r2SCAN predicts that Cr3AlSi5 (C2) has an rms Fermi velocity of 2.23 10⁵ m/s.

r2SCAN gives RhIr3B (P3m1) an rms Fermi velocity of 5.40 10⁵ m/s.

r2SCAN predicts that Ir1 Ni2 V1 (Pmmn) has an rms Fermi velocity of 2.12 10⁵ m/s and a maximum-to-minimum plasma frequency ratio of 1.70.

r2SCAN predicts that B12 Th1 (Fm-3m) has an rms Fermi velocity of 9.80 10⁵ m/s.

r2SCAN predicts that NiAs-type NbS (P6_3/mmc) has an rms Fermi velocity of 5.87 10⁵ m/s and a maximum-to-minimum plasma frequency ratio of 1.04.

r2SCAN predicts that Pt4 Y3 (R-3) has an rms Fermi velocity of 4.27 10⁵ m/s.

r2SCAN predicts that Fe1 Te1 (Amm2) has an rms Fermi velocity of 1.85 10⁵ m/s and a difference in squared plasma frequency (majority spin minus minority spin) of 0.0 eV².

r2SCAN predicts that Sn3 Zr5 (P6_3/mcm) has an rms Fermi velocity of 3.41 10⁵ m/s and an intermediate-to-minimum plasma frequency ratio of 1.0.